Computed values

At the r²SCAN+rVV10 level, a Cs₂SnCl₆(111) (Fm3̄m)/Cs₂TeCl₆(111) (Fm3̄m) junction shows a separation work of 0.317 J/m2, a minimum interfacial distance of 3.66 Å and a dipole potential step across the interface of -0.0535 eV.

According to r²SCAN+rVV10, P63/mmc Lu(10-10) on P63/mmc Zr2InN(10-10) has a separation work of 1.92 J/m2, a minimum interfacial distance of 2.39 Å and a ΔΦ (Lu relative to Zr₂InN) of -0.171 eV.

At the r²SCAN+rVV10 level, a NbC(100) (Fm3̄m)/BeTe(100) (F4̄3m) junction, lattice match 2 (remark: this method failed a lab check: work of separation) shows a separation work of 1.05 J/m2.

At the r²SCAN+rVV10 level, a CaF₂(110) (Fm3̄m)/CuGaSe₂(110) (I4̄2d) junction shows a separation work of 0.678 J/m2, a minimum interfacial distance of 1.90 Å and a dipole potential step across the interface of -2.01 eV.

According to r²SCAN+rVV10, an AgCl(110) (Fm3̄m)/GdScO₃(100) (Pnma) junction has a separation work of 1.26 J/m2, a minimum interfacial distance of 2.12 Å and a dipole potential step across the interface of 0.354 eV.

According to r²SCAN+rVV10, Pt(001) on Ca-terminated orthorhombic perovskite-type CaSnO₃(010) (remark: this method failed a lab check: a work of adhesion's change between two substrates) has an ideal work of separation (W_sep) of 1.44 J/m2, a work of adhesion (lesser of the work of separation and twice the metal surface energy) of 1.44 J/m2 and a contact angle θ of 115 deg.

At the r²SCAN+rVV10 level, a KF(100) (Fm3̄m)/SnS₂(0001) (P3̄m1) junction shows a separation work of 0.195 J/m2, a minimum interfacial distance of 3.27 Å and a dipole potential step across the interface of -0.140 eV.

According to r²SCAN+rVV10, a NdCd(100) (Pm3̄m)/SrTiN₂(001) (P4/nmm) junction (remark: this method failed a lab check: work of separation) has a separation work of 1.81 J/m2.

According to r²SCAN+rVV10, a NaBr(110) (Fm3̄m)/AlInAs₂(100) (P4̄m2) [zincblende (110)] junction, lattice match 2 has a separation work of 0.748 J/m2, a minimum interfacial distance of 2.59 Å and a dipole potential step across the interface of -1.71 eV.

According to r²SCAN+rVV10, a Pt(110) (Fm3̄m)/Rb₂PtCl₆(110) (Fm3̄m) junction (remark: this method failed a lab check: work of separation) has a separation work of 0.671 J/m2.

At the r²SCAN+rVV10 level, P63/mmc WS2(0001) on 6H SiC(0001)B shows a separation work of 0.642 J/m2, a minimum interfacial distance of 2.30 Å and a dipole potential step across the interface of -0.342 eV.

According to r²SCAN+rVV10, a TiO₂(100) (P4₂/mnm)/ZnSiO₃(110) (C2/c) junction, lattice match 2 has a separation work of 1.14 J/m2, a minimum interfacial distance of 1.82 Å and a dipole potential step across the interface of -0.152 eV.

At the r²SCAN+rVV10 level, P63mc CdBr2(0001) [4H polytype] on P63/mmc InSe(0001) shows a separation work of 0.229 J/m2, a minimum interfacial distance of 3.90 Å and a dipole potential step across the interface of -0.0615 eV.

According to r²SCAN+rVV10, P-6m2 WC(10-11) on P63/mcm Hf5Al3N(10-10) has a separation work of 3.92 J/m2, a minimum interfacial distance of 2.06 Å and a ΔΦ (WC relative to Hf₅Al₃N) of -0.536 eV.

According to r²SCAN+rVV10, P63/mmc Ru(0001) on Fm-3m Li2S(111) (remark: this method failed a lab check: work of separation) has a separation work of 0.757 J/m2.

According to r²SCAN+rVV10, a LaB₆(111) (Pm3̄m)/Pd₃Sn(111) (Pm3̄m) junction has a separation work of 2.76 J/m2, a minimum interfacial distance of 2.31 Å and a ΔΦ (LaB₆ relative to Pd₃Sn) of -0.678 eV.

At the r²SCAN+rVV10 level, Y(0001) on YF3(111) (β-YF3 structure) (remark: this method failed a lab check: a work of adhesion's change between two substrates) shows an ideal work of separation (W_sep) of 1.25 J/m2, a work of adhesion (lesser of the work of separation and twice the metal surface energy) of 1.25 J/m2 and a contact angle θ of 88.2 deg.

According to r²SCAN+rVV10, a Ti₅Te₄(100) (I4/m)/Ba₃As₂O₈(0001) (R3̄m) junction (remark: this method failed a lab check: work of separation) has a separation work of 0.201 J/m2.

At the r²SCAN+rVV10 level, Fm-3m Pt(110) on I4/mmm Pr2O2Te(103) (remark: this method failed a lab check: work of separation) shows a separation work of 2.06 J/m2.

According to r²SCAN+rVV10, a W(110) (Im3̄m)/CaO(100) (Fm3̄m) junction, lattice match 2 (remark: this method failed a lab check: work of separation) has a separation work of 1.11 J/m2.

According to r²SCAN+rVV10, Fm-3m ThN(111) on P63mc GaN(0001)A (remark: this method failed a lab check: work of separation) has a separation work of 3.78 J/m2.

According to r²SCAN+rVV10, a MgCl₂(0001) (P3̄m1)/ZrO₂(111) (Fm3̄m) junction has a separation work of 0.338 J/m2, a minimum interfacial distance of 3.34 Å and a dipole potential step across the interface of -0.524 eV.

At the r²SCAN+rVV10 level, a BaO(100) (Fm3̄m)/Ba₃GeO(010) (Pnma) junction shows a separation work of 0.639 J/m2 and a minimum interfacial distance of 2.56 Å.

At the r²SCAN+rVV10 level, Fm-3m LiBr(110) on F-43m GaN(110) shows a separation work of 0.777 J/m2, a minimum interfacial distance of 1.96 Å and a dipole potential step across the interface of -0.404 eV.

At the r²SCAN+rVV10 level, P63/mmc Ru(0001) on P42/nmc ZrO2(101) (remark: this method failed a lab check: work of separation) shows a separation work of 1.65 J/m2.

According to r²SCAN+rVV10, a Mo₂N(001) (I4₁/amd)/BaSnO₃(100) (Pm3̄m) junction (remark: this method failed a lab check: work of separation) has a separation work of 3.24 J/m2.

According to r²SCAN+rVV10, a BiI₃(0001) (R3̄)/Ca₂AsI(0001) (R3̄m) junction has a separation work of 0.128 J/m2, a minimum interfacial distance of 4.02 Å and a dipole potential step across the interface of 0.0585 eV.

At the r²SCAN+rVV10 level, a PdTe₂(0001) (P3̄m1)/AlSb(110) (F4̄3m) junction (remark: this method failed a lab check: work of separation) shows a separation work of 0.580 J/m2.

According to r²SCAN+rVV10, a TaN(100) (Fm3̄m)/In₂Si₂O₇(010) (C2/m) junction, lattice match 2 (remark: this method failed a lab check: work of separation) has a separation work of 2.62 J/m2.

At the r²SCAN+rVV10 level, a KMgF₃(100) (Pm3̄m)/NaErS₂(101̄4) (R3̄m) junction shows a separation work of 0.931 J/m2, a minimum interfacial distance of 2.49 Å and a dipole potential step across the interface of -0.924 eV.

According to r²SCAN+rVV10, a BeO(0001)B (P6₃mc)/LaGaO₃(110) (Pnma) junction, lattice match 2 has a separation work of 1.87 J/m2, a minimum interfacial distance of 1.58 Å and a dipole potential step across the interface of 1.92 eV.

At the r²SCAN+rVV10 level, a MgBr₂(0001) (P3̄m1)/NiPS₃(001) (C2/m) junction shows a separation work of 0.203 J/m2, a minimum interfacial distance of 3.63 Å and a dipole potential step across the interface of -0.0239 eV.